First-principles data

crystal, space group, system, functional, mean outward relaxation of the nearest neighbours around the defect [Å], displacement d_max of the most displaced host atom [Å]
monoclinic InGaAl2O6, "Cm, monoclinic", "neutral O monovacancy (site 2 of 6), 30 atoms per supercell", DFT (PBE), -0.155, 0.454
monoclinic RbNaH2O2, "Pm, monoclinic", "neutral H monovacancy (site 2 of 2), 48 atoms per supercell", DFT (PBE), 0.941, 1.246
galena (PbS), -, "neutral Pb monovacancy, 32 atoms per supercell", DFT (PBEsol), 0.054, 0.074
tetragonal HfZrO4, "P-4m2, tetragonal", "neutral Zr monovacancy, biaxially strained by -0.75% in the (001) plane, cell of 24 atoms", DFT-LDA, 0.093, 0.258
hexagonal TiSiC2, "P63mc, hexagonal", "neutral antisite C on the Si sublattice, 32 atoms per supercell", DFT (PBEsol), -0.206, 0.297
trigonal W2S3Te, "P3m1, trigonal", "neutral W monovacancy (next to 6 S), 24 atoms per supercell", rev-vdW-DF2, 0.037, 0.090
monoclinic NbVGa6, "C2/m, monoclinic", "neutral Ga monovacancy (next to 8 Ga, 3 Nb and 1 V), 24 atoms per supercell", DFT (PBEsol), -0.080, 0.188
InGaN2, R3m, "neutral Ga vacancy, 28-atom cell", DFT (PBEsol), 0.331, 0.392